Crystal, Symmetry, System, Functional, Remark, Result
double perovskite TaAlSr2O6, "Fm-3m, no. 225", "Pb at the Ta position, 1 of 4 replaced", DD-RSH-CAM, "doubtful: the k-mesh, or the interpolation on it, may be too coarse", calculated widest band gap in the vicinity of the Fermi level 5.465 eV
Al2Ga2AsSb3, "C2, no. 5", "neutral Ga self-interstitial, 32 atoms per supercell", HSE, -, calculated widest band gap in the vicinity of the Fermi level 0.970 eV; calculated HOMO-LUMO energy gap ΔEHL 0.000 eV